First-principles data

Cu3P (space group P63cm) by DFT (PBEsol) -> average DOS within approximately ±0.4 eV of the Fermi level 0.163 states/eV per atom
Mg12In3Ga (space group P4/mmm), neutral In-on-Mg antisite (site 5 of 5), 32-atom cell by HISS -> average DOS within approximately ±0.4 eV of the Fermi level 0.337 states/eV per atom
Sc₃Ir₂CoSn₃ (space group P-62m), neutral Sn on the Ir site, cell size N_atoms = 27 by rev-vdW-DF2 (remark: doubtful) -> average DOS within approximately ±0.4 eV of the Fermi level 0.353 states/eV per atom
WCoNi₂ (space group I4/mmm) by r2SCAN meta-GGA -> average DOS within approximately ±0.4 eV of the Fermi level 0.912 states/eV per atom
ZrRuCoGa (space group F-43m), neutral Zr on the Ga site, cell size N_atoms = 32 by rMS-RPBEl -> average DOS within approximately ±0.4 eV of the Fermi level 0.406 states/eV per atom
Ba₄CaAl₅Sn (space group P-6m2), neutral native Ba interstitial, cell size N_atoms = 33 by r2SCAN meta-GGA -> average DOS within approximately ±0.4 eV of the Fermi level 0.324 states/eV per atom
L12 PtNi3 (space group Pm-3m), Ir substituting for Ni, 1 in 24 by LDA (VWN) -> average DOS within approximately ±0.4 eV of the Fermi level 1.659 states/eV per atom, spin polarization near EF -36.51 %, net spin magnetisation per cell 15.59 Bohr magnetons, largest local spin magnetic moment μ_spin 0.706 Bohr magnetons
TaMo₃Se₈ (space group Pm), Fe at the Mo position (site 3 of 3), 1 out of 6 by HSE06 hybrid DFT -> average DOS within approximately ±0.4 eV of the Fermi level 0.043 states/eV per atom
SrPd₂GeP (space group I4mm), Pt at the Pd position, 1 out of 10 by vdW-DF-cx -> average DOS within approximately ±0.4 eV of the Fermi level 0.494 states/eV per atom
Ti₃NbAl₂C₂ (space group P3m1) by DFT (PBEsol) -> average DOS within approximately ±0.4 eV of the Fermi level 0.388 states/eV per atom
Sc₂RhZn (space group Fm-3m), neutral Sc on the Zn site, cell size N_atoms = 32 by DFT (PBEsol) -> average DOS within approximately ±0.4 eV of the Fermi level 0.777 states/eV per atom
Ba₈Bi₅Te (space group I-4), Sb at the Bi position (site 2 of 2), 1 out of 10 by r²SCAN+rVV10 -> average DOS within approximately ±0.4 eV of the Fermi level 0.704 states/eV per atom
B2 PdAl, Fe at the Pd position, 1 out of 16 by DFT (PBEsol) -> average DOS within approximately ±0.4 eV of the Fermi level 0.363 states/eV per atom, spin polarization near EF -0.58 %, net spin magnetisation per cell 0.553 Bohr magnetons, largest local spin magnetic moment μ_spin 0.645 Bohr magnetons
La4Ni3O8 (space group Fmmm), Ir substituting for Ni (site 1 of 2), 1 in 6 by r²SCAN+rVV10 -> average DOS within approximately ±0.4 eV of the Fermi level 0.281 states/eV per atom, spin polarization near EF -47.33 %, net spin magnetisation per cell 4.087 Bohr magnetons, largest local spin magnetic moment μ_spin 1.082 Bohr magnetons
Co₃GaC (space group Pm-3m), Si at the Ga position, 1 out of 7 by DFT (PBEsol) -> average DOS within approximately ±0.4 eV of the Fermi level 0.774 states/eV per atom
ZrScCo4Al2 (space group P4/mmm) by DFT (PBEsol) -> average DOS within approximately ±0.4 eV of the Fermi level 0.616 states/eV per atom, spin polarization near EF 10.48 %, VRH shear modulus G 65.41 GPa, modulus of elasticity (Hill average) 172.3 GPa, ω_max(Γ) of the simulation cell 349.0 cm⁻¹, largest local spin magnetic moment μ_spin 0.323 Bohr magnetons
Nb₄O₅ (space group P4₂/nmc), Ti at the Nb position, 1 out of 16 by r2SCAN meta-GGA -> average DOS within approximately ±0.4 eV of the Fermi level 0.326 states/eV per atom
Ba2NiO4 (space group I4/mmm), K substituting for Ba, 10% K by v2-sregTM -> average DOS within approximately ±0.4 eV of the Fermi level 0.809 states/eV per atom, spin polarization near EF -32.47 %, net spin magnetisation per cell 4.584 Bohr magnetons, largest local spin magnetic moment μ_spin 0.543 Bohr magnetons
Heusler Co₂MnGa (space group Fm-3m) by DFT (PBEsol) -> average DOS within approximately ±0.4 eV of the Fermi level 0.713 states/eV per atom, spin polarization near EF 58.40 %, largest local spin magnetic moment μ_spin 2.575 Bohr magnetons [measured: ordered moment 3 μB (L21, for Mn)]
YPd₃Al₂ (space group P6₃/mmc), Zn at the Pd position (4-fold site), 1 out of 24 by HSE06 hybrid DFT -> average DOS within approximately ±0.4 eV of the Fermi level 0.351 states/eV per atom
ordered Sr₁.₅Ca₀.₅IrRh₃ (space group R3m) by r2SCAN meta-GGA -> average DOS within approximately ±0.4 eV of the Fermi level 0.953 states/eV per atom, mixing enthalpy with respect to R-3m Ca₂IrRh₃ and R-3m Sr₂IrRh₃ 2.276 meV atom⁻¹
Sr₆AgIn (space group C2/m) by r2SCAN meta-GGA -> average DOS within approximately ±0.4 eV of the Fermi level 0.921 states/eV per atom
ordered Sr₀.₇₅Ca₀.₂₅Al₂ (space group P3m1), Ga at the Al position (site 1 of 4), 1 out of 24 by HSE06 hybrid DFT -> average DOS within approximately ±0.4 eV of the Fermi level 0.409 states/eV per atom
Hf₃Zr₃CN₅ (space group Pmm2), neutral N monovacancy (site 4 of 5), cell size N_atoms = 24 by r²SCAN+rVV10 -> average DOS within approximately ±0.4 eV of the Fermi level 0.303 states/eV per atom
Nb₂Co₃Cu (space group R-3m), neutral Nb monovacancy, cell size N_atoms = 24 by HISS -> average DOS within approximately ±0.4 eV of the Fermi level 0.424 states/eV per atom, spin polarization near EF 5.40 %, net spin magnetisation per cell 25.39 Bohr magnetons, largest local spin magnetic moment μ_spin 2.094 Bohr magnetons
CrB-type YSi, Pt at the Y position, 12.5% Pt doping by r2SCAN meta-GGA -> average DOS within approximately ±0.4 eV of the Fermi level 0.471 states/eV per atom
Hf₂Si (space group I4/mcm), Pd at the Si position, 25% Pd doping by DFT (PBEsol) -> average DOS within approximately ±0.4 eV of the Fermi level 0.709 states/eV per atom
ZnCuS₂ (space group P-4m2) by DFT (PBEsol) (remark: doubtful: the average over energy may be far from the value at the Fermi level itself, and can even change the other way) -> average DOS within approximately ±0.4 eV of the Fermi level 0.573 states/eV per atom
Ca3RhZn3 (space group P-1), Cu substituting for Zn (3-fold site), 1 in 12 by r²SCAN+SOC -> average DOS within approximately ±0.4 eV of the Fermi level 0.569 states/eV per atom
V₄C₃ (space group Cmmm), neutral H interstitial, cell size N_atoms = 28 by HSE06 hybrid DFT -> average DOS within approximately ±0.4 eV of the Fermi level 0.405 states/eV per atom
CuCo₃Ni₂S₈ (space group R3m) by TASK -> average DOS within approximately ±0.4 eV of the Fermi level 0.457 states/eV per atom
ZrAg5 (space group P4/mmm), Cd substituting for Ag (site 3 of 3), 1 in 20 by r²SCAN+rVV10 -> average DOS within approximately ±0.4 eV of the Fermi level 0.475 states/eV per atom